Computed values

| Crystal | Symmetry | System | Functional | Density of states N(E) averaged over approximately EF ± 0.2 eV [states/eV per atom] | Spin polarization P close to the Fermi level [%] | Largest atomic spin magnetic moment [μB] | Elastic strain energy [meV/atom] | Average in-plane normal stress (+ tensile, − compressive) [GPa] |
|---|---|---|---|---|---|---|---|---|
| Mg2EuAs2 | P-3m1, No. 164 | -0.5% (0001) biaxial strain | DFT-PBEsol | 1.087 | 98.60 | 6.815 | 0.449 | -0.609 |